Simulation summary

Calculations on TlCu₆Pd₂₅S₁₄ in Cm, no. 8 with DFT (r2SCAN) yield a decomposition energy ΔE_d (compound minus competing phases) of 34 meV per atom and a DOS(E_F) of 0.34 per eV per atom.
With DFT (r2SCAN), we obtain for Li8Te3S in I4/mmm a decomposition energy ΔE_d (compound minus competing phases) of 27 meV per atom.
With DFT (r2SCAN), we obtain for NiCo₄Te₁₀ in C2/m, no. 12 a decomposition energy ΔE_d (compound minus competing phases) of 36 meV per atom and a DOS(E_F) of 0.46 per eV per atom.
Calculations on orthorhombic ferric molybdate with r2SCAN+U yield a decomposition energy ΔE_d (compound minus competing phases) of -12 meV per atom.